Calculated properties

Al6AgNiRu2 (space group Amm2), Ni(Ru)^0 center (next to 9 Al, 1 Ni and 4 Ru), 30-atom cell, chemical potentials of the pure elements | PET-OMat-S (machine-learned potential) | E_f 1.00 eV
Ba2PdCu3Sb4 (space group P-4m2), neutral Sb vacancy (site 1 of 3), 30-atom cell, from the pure elements | DFT (r2SCAN) (remark: doubtful) | E_f 0.84 eV
MoSSe (space group Pmma), S(Se)^0 center, 24-atom cell, chemical potentials of the pure elements | HSE06+D3(BJ) (remark: doubtful: it includes the strain energy of another functional's geometry) | E_f -0.34 eV
Hf2CoNiSi2 (space group R3m), neutral Ni-on-Si antisite (next to 3 Co and 1 Ni), 24-atom cell, from the pure elements | DFT (r2SCAN) | E_f 2.32 eV
Zn4Mg3S7 (space group Cm), Vac(Zn)^0 center (site 2 of 4), 42-atom cell, chemical potentials of the pure elements | DFT (LDA) (remark: doubtful: it includes the strain energy of another functional's geometry) | E_f 4.54 eV
Zr3Nb4N7 (space group Cm), neutral Nb vacancy (site 1 of 4), 42-atom cell, from the pure elements | hybrid DFT (HSE06) (remark: doubtful: it includes the strain energy of another functional's geometry) | E_f 1.54 eV
PbKP (space group P63mc), P(Pb)^0 center, 24-atom cell, chemical potentials of the pure elements | SevenNet-0 (machine-learned potential) | E_f -0.14 eV
AlRh3Ca2Si4 (space group P-4m2), Vac(Rh)^0 center (5-fold site), 30-atom cell, chemical potentials of the pure elements | hybrid DFT (HSE06) (remark: doubtful: it includes the strain energy of another functional's geometry) | E_f 2.40 eV
Y2Sc5InN8 (space group P4/mmm), neutral Sc vacancy (site 1 of 2), 32-atom cell, from the pure elements | DFT-PBEsol (remark: doubtful) | E_f 8.87 eV
Al4CN2O (space group I-42m), Vac(C)^0 center, 40-atom cell, chemical potentials of the pure elements | MACE-MPA-0 (machine-learned potential) | E_f 2.46 eV
YbK2CsP2O8 (space group P-3m1), Yb(K)^0 center, 28-atom cell, chemical potentials of the pure elements | MACE-MPA-0 (machine-learned potential) (remark: doubtful: the result may have an error that comes from the set-up or the analysis) | E_f -3.61 eV
VNbCSn (space group P-3m1), Va(C)^0 center (next to 6 Nb), 32-atom cell, chemical potentials of the pure elements | hybrid DFT (HSE06) (remark: doubtful: it includes the strain energy of another functional's geometry) | E_f 2.16 eV
Zn8Mg3Ca (space group Cm), Vac(Zn)^0 center (site 3 of 4), 36-atom cell, chemical potentials of the pure elements | hybrid DFT (HSE06) (remark: doubtful: it includes the strain energy of another functional's geometry) | E_f 0.57 eV
Al4PSb3 (space group R3m), Vac(Sb)^0 center (site 3 of 3), 32-atom cell, chemical potentials of the pure elements | r²SCAN+D4 (remark: doubtful: it includes the strain energy of another functional's geometry) | E_f 3.96 eV
Au2RhSc (space group P4/mmm), Au(Sc)^0 center, 32-atom cell, chemical potentials of the pure elements | r²SCAN-L (remark: doubtful: it includes the strain energy of another functional's geometry) | E_f 2.80 eV
In3BiTe6, Te(In)^0 center (6-fold site) in a sheet, 40-atom cell, chemical potentials of the pure elements | DFT (r2SCAN) | E_f 1.86 eV
Ag2Au (space group I4/mmm), Ag(Au)^0 center, 27-atom simulation cell, Au-rich chemical potentials | r²SCAN+SOC (remark: doubtful: it includes the strain energy of another functional's geometry) | E_f 0.17 eV
ZrHfAsP (space group P-3m1), Vac(Hf)^0 center, 32-atom cell, chemical potentials of the pure elements | r²SCAN+SOC (remark: doubtful: it includes the strain energy of another functional's geometry) | E_f 3.37 eV
VNb2HfN4 (space group P3m1), Va(N)^0 center (next to 3 Hf and 3 Nb), 32-atom cell, chemical potentials of the pure elements | WC (remark: doubtful: it includes the strain energy of another functional's geometry) | E_f 3.99 eV
Sn4As3S (space group Cmmm), S(Sn)^0 center (next to 5 As and 1 S), 32-atom cell, chemical potentials of the pure elements | PET-OMat-S (machine-learned potential) | E_f 0.59 eV
SnZn3CdO6 (space group R3m), Vac(O)^0 center (next to 4 Zn), 33-atom cell, chemical potentials of the pure elements | DFT-PBEsol | E_f 2.43 eV
Al2Ga2N3P (space group Cmm2), P(N)^0 center (site 2 of 2), 32-atom cell, chemical potentials of the pure elements | PET-OMat-S+D3(BJ) (machine-learned potential) | E_f 1.35 eV
AlB2PAs2 (space group Imm2), neutral B-on-As antisite, 30-atom cell, from the pure elements | DFT (r2SCAN) | E_f 2.89 eV
Co4LaCa (space group F-43m), Vac(Ca)^0 center, 24-atom cell, chemical potentials of the pure elements | AM05 (remark: doubtful: it includes the strain energy of another functional's geometry) | E_f 1.42 eV